Calculated properties

At the SevenNet-0 (machine-learned potential) level, orthorhombic Rh2Re in Cmcm ((010) biaxial strain, ε = +2%) shows a lowest optical phonon at the zone centre (negative if imaginary) of 43.96 cm⁻¹.
According to DFT (r2SCAN), tetragonal GaIr2Hf in I4/mmm (under biaxial strain of -2.4% in the (001) plane, other dimensions fixed) has a lowest optical phonon at the zone centre (negative if imaginary) of 134.0 cm⁻¹.
At the SevenNet-0 (machine-learned potential) level, La2Pt2Hg in Immm (remark: doubtful: it relaxed to a cell whose proportions differ from the given one's by over 8%) shows a lowest optical phonon at the zone centre (negative if imaginary) of 35.76 cm⁻¹.
According to hybrid DFT (HSE06), trigonal Au2Cu2Mo in P-3m1 (constrained to the MoPd2Au2 lattice) has a lowest optical phonon at the zone centre (negative if imaginary) of 24.22 cm⁻¹.
At the HISS level, Pt3Si in Pm-3m shows a lowest optical phonon at the zone centre (negative if imaginary) of -125.2 cm⁻¹.
According to DFT-LDA, tetragonal Al2SiS in I-42d has a lowest optical phonon at the zone centre (negative if imaginary) of 110.8 cm⁻¹.
According to DFT (PBEsol), orthorhombic InCaI3 in Cmcm has a lowest optical phonon at the zone centre (negative if imaginary) of 14.63 cm⁻¹, a mean electronic relative permittivity of 5.352 and a long-wavelength refractive index (mean over directions) of 2.313.
At the HISS level, Zr3Sn in Pm-3m shows a lowest optical phonon at the zone centre (negative if imaginary) of 147.0 cm⁻¹.